Simulation summary

* clean Ru(0001), reaction [C4H9S]* + RuCp2 → C5H5* + [C4H9S]Ru(C5H5) (RuCp2 = bis(cyclopentadienyl)ruthenium) at a full inhibitor layer of butanethiol (bound by BuSH → C4H9S* + ½ H2; 5.7 per nm²), 1.57 nm² supercell: rev-vdW-DF2//r²SCAN+rVV10 (remark: not checked against measurements) overall reaction energy, separated reactants to separated products 2.89 eV
* monoclinic InGaZnO4 in P2/m, #10, Al_Zn, ordered rows of gallium and zinc, defect charge +1: r²SCAN (remark: such values missed their lab check) initial-state ΔEB(O 1s) w.r.t. perfect crystal (avg. of 3 atoms at r = 1.8 Å from defect center, lower-valued of 2 site types at this r) 0.38 eV, O 1s BE(defective) − BE(pristine), initial state only, single atom, higher-valued of 2 kinds of site at 1.8 Å from the defect centre 0.59 eV, O 1s binding energy shift relative to defect-free bulk in the initial-state approximation (single atom 2.2 Å from the defect centre) 0.77 eV, initial-state O 1s core-level binding-energy shift relative to the perfect crystal, averaged over 2 atoms 3.9 Å from the defect center 0.49 eV, O 1s binding energy shift relative to defect-free bulk in the initial-state approximation (single atom 4.0 Å from the defect centre) 0.45 eV
* wurtzite GaN, In_Ga-Va_N complex, spin magnetic moments of 0 and 1 μB in charge states +1 and 0, respectively: HISS (remark: this method missed its lab check) transition level ε(+1/0) measured from the VBM 3.55 eV, transition level ε(+1/0) measured down from the CBM 0.51 eV
* Si(100)-(2×1):H (one H on each dimer atom) with 3.4 H per nm² replaced by F, removal of one surface atom as SiF2(g), 1.18 nm² surface cell: r²SCAN+rVV10 (remark: not checked against measurements; an upper bound) lowest removal energy found among the sites, with any ligands supplied by the surface 5.36 eV